Calculated properties

crystal; space group; system; functional; remark; result
anatase cell of 8 TiO2 units with gallium replacing 2 of the titanium atoms and 2 H in the interstices; -; lowest-energy config. found, stress σ = 0, s.g. P21, ideal anatase axes a ≤ b; DFT-PBEsol; "not checked against measurements; includes local shifts around the defects"; "mean Ti polar displacement along the a axis 0.020 Å; average polar displacement of Ti along b 0.020 Å; average polar displacement of Ti along c 0.000 Å; P_ion (formal charges) 2.4 μC/cm²"
Al1 N1; #186; wurtzite, (10-11)[-12-10] shear, all other stress components relaxed; DFT-r2SCAN; -; initial shear modulus 133 GPa